Computed values

Compound, Space group, Method, Computed energy band gap [eV]
Ag2In2TeSe3, C2, r2SCANh, 1.0
Zn8TeSe7, F-43m, hybrid DFT (HSE06), 2.1